When monoclinic Li2CdSiSe3Te (#8) is calculated with DFT-r2SCAN, the static dielectric constant is 8.5.

We ran DFT-r2SCAN on Ga2SiS (I-42d) (+1% uniaxial strain along [100]) and found that its static dielectric constant is 14.0.

We ran DFT-PBEsol on tetragonal Al3P2As (#119) and found that its static dielectric constant is 10.9.

We ran DFT-PBEsol on 2H-ScCuO2 (#194) (-2% uniaxial strain along [0001]) and found that its static dielectric constant is 13.5.

When tetragonal CdIn2S4 (cadmium thioindate) (#121) (+3% shear strain between [001] and [100]) is calculated with DFT-PBEsol (remark: doubtful), the static dielectric constant is 10.0. Experimentally, unstrained CdIn2S4 (Fd-3m) has a static permittivity of 17.

We ran DFT-r2SCAN on orthorhombic CuGeNO (#26) and found that its static dielectric constant is 8.1.

When rhombohedral CaSiF6 (calcium fluosilicate) (#148) is calculated with r2SCAN+D3(BJ)-ATM, the static dielectric constant is 4.8.

When monoclinic AuPO4 (gold(III) phosphate) (#15) is calculated with DFT-PBEsol, the static dielectric constant is 5.9.